First-principles data

| formula | symmetry | case | functional | result | experiment |
|---|---|---|---|---|---|
| Ag2Se (silver selenide) | Fm-3m | under biaxial strain of -1.2% in the (001) plane | DFT-PBE | theoretical density 7.335 g/cm³; ⟨dNN⟩ 2.789 Å; shortest Ag–X distance (X in the first shell) 2.789 Å; longest Ag–neighbour distance in the first coordination sphere 2.789 Å; strain perpendicular to the (001) plane 2.312 % | unstrained Ag2Se (P212121): density = 8 g/cm³ |
| A15 Nb3Au | - | - | DFT-PBE | theoretical density 11.00 g/cm³; ⟨dNN⟩ 2.696 Å; cell length a 5.236 Å; ⟨dNN⟩ (Nb site, 14-fold coordination) 3.043 Å | a = 5.21 Å (A15) |
| HfTiW2Mo2 | Imm2 | - | DFT-r2SCAN | theoretical density 12.39 g/cm³; ⟨dNN⟩ 2.794 Å; cell length a 5.270 Å; cell parameter along the b axis 5.331 Å; c lattice constant 7.498 Å; ⟨dNN⟩ (Ti site, 16-fold coordination) 3.142 Å | - |
| GeSe (germanium selenide) | Ibam | - | rev-vdW-DF2 | theoretical density 5.166 g/cm³; ⟨dNN⟩ 2.580 Å; cell length a 8.748 Å; cell parameter along the b axis 11.58 Å; c lattice constant 3.849 Å; minimum pair distance r_min around Ge sites 2.580 Å | GeSe (Pnma): density = 5.6 g/cm³ |